Computed values

Q: What does r²SCAN give for InAlP2 (P3m1) (+3% biaxial strain in the (0001) plane, other dimensions held)?
A: The total energy per atom referenced to zero strain is 22.95 meV per atom and the average of the two in-plane principal stresses (tension taken as positive) is 5.024 GPa.

Q: What does GGA-PBEsol give for orthorhombic perovskite KNbO3 (-1.6% (010) biaxial strain)?
A: The total energy per atom referenced to zero strain is 7.197 meV per atom and the average of the two in-plane principal stresses (tension taken as positive) is -5.743 GPa.

Q: What does rVV10 give for orthorhombic GeS ([001] axis strained by +1.6%, remaining dimensions unchanged)?
A: The total energy per atom referenced to zero strain is 0.650 meV per atom and the stress along the uniaxial loading direction (positive for tension) is 0.574 GPa.

Task: estimate the rVV10 result for Sn3GeSe4 (Pm) (-2.25% uniaxial strain along [010]).
Answer: total energy per atom referenced to zero strain 1.875 meV per atom and stress along the uniaxial loading direction (positive for tension) -0.944 GPa

Q: What does GGA-PBEsol give for post-perovskite MgGeO3 (+1% (100) biaxial strain)?
A: The total energy per atom referenced to zero strain is 2.457 meV per atom and the average of the two in-plane principal stresses (tension taken as positive) is 4.195 GPa.

Q: What does optPBE-vdW give for InSbS4 (P2/m, monoclinic) (-0.5% uniaxial deformation along [010])?
A: The total energy per atom referenced to zero strain is 0.202 meV per atom and the stress along the uniaxial loading direction (positive for tension) is -0.488 GPa.

Q: What does r²SCAN give for Ba2OTe (P4/nmm) (+3% shear strain between [001] and [100])?
A: The total energy per atom referenced to zero strain is 1.027 meV per atom and the shear stress is 0.339 GPa.

Q: What does SCC-DFTB (tight binding) give for Si (Ia-3) (+1.5% biaxial strain in the (110) plane, other dimensions held)?
A: The total energy per atom referenced to zero strain is 5.961 meV per atom and the average of the two in-plane principal stresses (tension taken as positive) is 3.349 GPa.

Q: What does GGA-PBEsol give for SrO3 (Aea2, orthorhombic) (sheared by +4.5% between the [100] and [010] axes)?
A: The total energy per atom referenced to zero strain is 2.822 meV per atom and the shear stress is 1.434 GPa.

Task: estimate the PET-MAD-S 1.6 (machine-learned potential) result for CsSnH (Ama2, orthorhombic) (sheared by +2.25% between the [010] and [100] axes).
Answer: total energy per atom referenced to zero strain 0.290 meV per atom and shear stress 0.115 GPa

Q: What does Tersoff (force field) give for GeSi7 (Cm) (-0.8% biaxial strain in the (001) plane)?
A: The total energy per atom referenced to zero strain is 1.396 meV per atom and the average of the two in-plane principal stresses (tension taken as positive) is -1.379 GPa.

Q: What does PET-OMAD-S (machine-learned potential) give for In4N2PAs (Pm, monoclinic) (sheared by +2.25% between the [010] and [001] axes)?
A: The total energy per atom referenced to zero strain is 1.071 meV per atom and the shear stress is 0.713 GPa.

Task: estimate the EAM (force field) result for Co4CuAgAl2 (Cmmm, orthorhombic) (+1.5% (001) biaxial strain).
Answer: total energy per atom referenced to zero strain 3.496 meV per atom and average of the two in-plane principal stresses (tension taken as positive) 2.783 GPa

Task: estimate the optB86b-vdW result for MoN2 (P6_3/mmc, hexagonal) ([1-100] axis strained by +2.4%, remaining dimensions unchanged).
Answer: total energy per atom referenced to zero strain 8.106 meV per atom and stress along the uniaxial loading direction (positive for tension) 11.90 GPa

Q: What does HISS give for Tl2Au2Se3S (Amm2) (+1.2% uniaxial strain along [010])?
A: The total energy per atom referenced to zero strain is 0.335 meV per atom and the stress along the uniaxial loading direction (positive for tension) is 0.332 GPa.

Task: estimate the CHGNet 0.3.0 (machine-learned potential) result for CdSnS2 (C2/m, monoclinic) (+1.2% (001) biaxial strain).
Answer: total energy per atom referenced to zero strain 0.949 meV per atom and average of the two in-plane principal stresses (tension taken as positive) 0.503 GPa

Task: estimate the r²SCAN result for zinc-blende Si0.5Ge0.5 (F-43m, cubic) (+0.75% uniaxial deformation along [110]).
Answer: total energy per atom referenced to zero strain 0.587 meV per atom and stress along the uniaxial loading direction (positive for tension) 1.174 GPa

Task: estimate the GGA-PBEsol result for rock-salt NaBr (Fm-3m) (+1.12% shear strain between [110] and [001]).
Answer: total energy per atom referenced to zero strain 0.108 meV per atom and shear stress 0.103 GPa

Q: What does GGA-PBEsol give for BeCN2 (I-4m2, tetragonal) ((001) in-plane biaxial strain of +4.5%, no out-of-plane cell relaxation)?
A: The total energy per atom referenced to zero strain is 21.93 meV per atom and the average of the two in-plane principal stresses (tension taken as positive) is 8.108 GPa.

Q: What does PET-MAD-S 1.6 (machine-learned potential) give for InAl2P3 (P3m1, trigonal) ((0001) in-plane biaxial strain of +1%, no out-of-plane cell relaxation)?
A: The total energy per atom referenced to zero strain is 2.402 meV per atom and the average of the two in-plane principal stresses (tension taken as positive) is 1.722 GPa.

Task: estimate the r2SCAN+SOC result for In3AlSe6 (R3) (+0.75% biaxial strain in the (0001) plane).
Answer: total energy per atom referenced to zero strain 1.188 meV per atom and average of the two in-plane principal stresses (tension taken as positive) 1.012 GPa

Task: estimate the GGA-PBEsol result for SnO2 (Pbca, orthorhombic) (+1.5% (001) biaxial strain).
Answer: total energy per atom referenced to zero strain 5.168 meV per atom and average of the two in-plane principal stresses (tension taken as positive) 4.372 GPa

Q: What does PET-MAD-S 1.6 (machine-learned potential) give for orthorhombic Cu2ZnSiS4 ((001) in-plane biaxial strain of +1.5%, no out-of-plane cell relaxation)?
A: The total energy per atom referenced to zero strain is 4.580 meV per atom and the average of the two in-plane principal stresses (tension taken as positive) is 2.643 GPa.

Task: estimate the MACE-MPA-0 (machine-learned potential) result for MnPb2 (I4/mcm, tetragonal) (sheared by +4.5% between the [110] and [001] axes).
Answer: total energy per atom referenced to zero strain 2.340 meV per atom and shear stress 0.687 GPa

Q: What does GGA-PBEsol give for HfO2 (P42/nmc) (-1.5% biaxial strain in the (110) plane)?
A: The total energy per atom referenced to zero strain is 7.782 meV per atom and the average of the two in-plane principal stresses (tension taken as positive) is -7.478 GPa.

Q: What does MS0 give for GaAlSb2 (R3m) (-1.2% biaxial strain in the (0001) plane)?
A: The total energy per atom referenced to zero strain is 3.110 meV per atom and the average of the two in-plane principal stresses (tension taken as positive) is -1.573 GPa.

Task: estimate the SevenNet-l3i5 (machine-learned potential) result for Ba3Au2Zn2As4 (P-3m1, trigonal) (+3% uniaxial deformation along [1-100]).
Answer: total energy per atom referenced to zero strain 4.550 meV per atom and stress along the uniaxial loading direction (positive for tension) 1.768 GPa

Q: What does GGA-PBEsol give for titanite-type CaGe2O5 (C2/c) (+2% biaxial strain in the (001) plane, other dimensions held)?
A: The total energy per atom referenced to zero strain is 8.620 meV per atom and the average of the two in-plane principal stresses (tension taken as positive) is 5.784 GPa.

Q: What does r²SCAN give for MgSe (P42/mnm) (+1.6% biaxial strain in the (100) plane)?
A: The total energy per atom referenced to zero strain is 1.379 meV per atom and the average of the two in-plane principal stresses (tension taken as positive) is 0.587 GPa.

Task: estimate the SCAN+rVV10 result for Fr2CuAgTiS4 (C222, orthorhombic) (+1% uniaxial deformation along [010]).
Answer: total energy per atom referenced to zero strain 0.337 meV per atom and stress along the uniaxial loading direction (positive for tension) 0.443 GPa

Task: estimate the PET-OMAD-S (machine-learned potential) result for YScAlN3 (P3m1, trigonal) (+0.8% uniaxial deformation along [1-100]).
Answer: total energy per atom referenced to zero strain 0.586 meV per atom and stress along the uniaxial loading direction (positive for tension) 2.103 GPa

Q: What does PET-OMAD-S (machine-learned potential) give for CaMg2Bi2 (P-3m1, trigonal) (+1.5% (0001) biaxial strain)?
A: The total energy per atom referenced to zero strain is 3.223 meV per atom and the average of the two in-plane principal stresses (tension taken as positive) is 1.155 GPa.